Computed values

HSE06 on r2SCAN geometries predicts that a Zn atom (bonded to 4 O; 1.94 Å from the defect) at an O vacancy (charge 0; the missing O was bonded to 1 Ga and 2 Zn; nearest metals Ga at 1.5 Å, Zn at 1.5 Å, Zn at 1.9 Å, Ga at 3.0 Å and Zn at 3.3 Å) in amorphous Ga-Zn oxide (Ga:Zn = 1:2) (remark: such values missed their lab check; a learned potential made the glass; the sign means little, as η is near 1) has a C_Q(⁶⁷Zn) of -19.1 MHz. DFT (r2SCAN) gives a Zn atom (bonded to 4 O; 3.02 Å from the defect) at an O vacancy holding one H (charge -1; as H on metal; the missing O was bonded to 2 Ga and 1 Zn; nearest metals Ga at 1.4 Å, Ga at 2.0 Å, Zn at 2.0 Å, Ga at 3.3 Å and Ga at 3.5 Å) in amorphous Ga-Zn oxide (Ga:Zn = 1:1) (remark: such values missed their lab check; a learned potential made the glass; metals trap two of the electrons; includes a lasting rearrangement of the glass) a C_Q(⁶⁷Zn) of -10.9 MHz and a ηQ of 0.63. HSE06 on r2SCAN geometries gives a Zn atom (bonded to 4 O at 1.95 to 2.09 Å) in amorphous In-Zn oxide (In:Zn = 1:1) (defect-free, quenched sample 6) (remark: such values missed their lab check; a learned potential made the glass; the sign means little, as η is near 1) a C_Q(⁶⁷Zn) of 22.4 MHz. LAK on r2SCAN geometries gives a Zn atom (bonded to 4 O; 2.73 Å from the defect) at interstitial H (charge +1; as a hydroxyl; nearest metals In at 2.6 Å, Zn at 2.7 Å, In at 2.8 Å, In at 2.8 Å and Ga at 2.9 Å) in In-Ga-Zn oxide (amorphous, 5:1:6 metal atomic ratio) (remark: such values missed their lab check; a learned potential made the glass) a C_Q(⁶⁷Zn) of -19.9 MHz. DFT (r2SCAN) predicts that a Zn atom (bonded to 5 O and 1 H; to 5 O without the defect; 2.05 Å from the defect) at an O vacancy with one H 2.4 Å away (charge -1; as H on metal; the missing O was bonded to 4 Zn; the metals nearest to the vacant site are Zn at 1.6 Å, Zn at 1.6 Å, Zn at 1.8 Å, Zn at 2.3 Å and Zn at 3.2 Å) in amorphous Ga-Zn oxide (Ga:Zn = 1:5) (remark: such values missed their lab check; a learned potential made the glass; the structure isn't a minimum in HSE06; it may ionize in a larger cell; metals trap two of the electrons, and in HSE06 such forms are almost never as stable as charge +1; the sign means little, as η is near 1) has a C_Q(⁶⁷Zn) of 9.5 MHz and a ηQ of 0.96. HSE06 on r2SCAN geometries predicts that a Zn atom (with a share of the trapped electrons; neighbours O at 2.00, 2.02 and 2.03 Å; nearest metal In at 2.58 Å; 2.36 Å from the defect) at interstitial H (charge -1; as a hydroxyl; nearest metals Zn at 2.4 Å, Ga at 2.4 Å, Zn at 2.4 Å, Zn at 2.7 Å and Ga at 3.1 Å) in amorphous In-Ga-Zn oxide (In:Ga:Zn = 2:1:3) (remark: such values missed their lab check; a learned potential made the glass; it may ionize in a larger cell; metals trap two of the electrons, and in HSE06 such forms are almost never as stable as charge +1) has a C_Q(⁶⁷Zn) of 31.8 MHz and a ηQ of 0.07. DFT (r2SCAN) predicts that a Zn atom (bonded to 4 O; 3.86 Å from the defect) at an O vacancy holding one H (charge +1; as H on metal; the missing O was bonded to 4 Zn; nearest metals Zn at 1.9 Å, Zn at 1.9 Å, Zn at 2.1 Å, Zn at 2.6 Å and Zn at 3.2 Å) in amorphous In-Zn oxide (In:Zn = 1:5) (remark: such values missed their lab check; a learned potential made the glass) has a C_Q(⁶⁷Zn) of -24.5 MHz and a ηQ of 0.41. HSE06 on r2SCAN geometries predicts that a Zn atom (bonded to 4 O at 1.90 to 2.04 Å) in In-Ga-Zn oxide (amorphous, 1:1:2 metal atomic ratio) (quenched sample no. 8, free of defects) (remark: such values missed their lab check; a learned potential made the glass) has a C_Q(⁶⁷Zn) of -22.7 MHz.